According to DFT (r2SCAN), CsIO₃ in Pmn2₁, No. 31 has a refractive index na (E ∥ a) of 1.823, a n (E ∥ b) of 1.789 and a refractive index nc (E ∥ c) of 1.746. According to r²SCAN and r²SCAN+rVV10, BaAg2GeSeS3 in Cm has a refractive index for light polarized at θ = 87° from z and φ = 180° from x of 2.358, a n (E ∥ b) of 2.584 and a refractive index for light polarized at θ = 3° from z and φ = 0° from x of 2.611. According to DFT (r2SCAN), LiNb₃O₈ in Cm, No. 8 has a refractive index for light polarized at θ = 88° from z and φ = 0° from x of 2.031, a refractive index for light polarized at θ = 2° from z and φ = 180° from x of 2.155 and a n (E ∥ b) of 2.188. At the DFT (r2SCAN) level, AsS5F in P1 shows a refractive index for light polarized at θ = 5° from z and φ = −140° from x of 2.018, a refractive index for light polarized at θ = 85° from z and φ = 59° from x of 2.352 and a refractive index for light polarized at θ = 88° from z and φ = −31° from x of 2.565. At the DFT (r2SCAN) level, BeZnSi₂P₄ in I-4, No. 82 shows an ordinary refractive index of 3.012 and a refractive index nc (E ∥ c) of 3.042. According to r²SCAN and r²SCAN+rVV10, BaTeS₂ in Imm2, No. 44 has a refractive index na (E ∥ a) of 2.273, a n (E ∥ b) of 2.572 and a refractive index nc (E ∥ c) of 2.324. At the DFT (r2SCAN) level, GeSiO₄ in P3₁21, No. 152 shows an ordinary refractive index of 1.617 and a refractive index nc (E ∥ c) of 1.633. At the r²SCAN and r²SCAN+rVV10 level, C2H9Ag2N2S3Sb in Pc shows a n (E ∥ b) of 1.976, a refractive index for light polarized at θ = 50° from z and φ = 180° from x of 2.249 and a refractive index for light polarized at θ = 40° from z and φ = 0° from x of 2.325.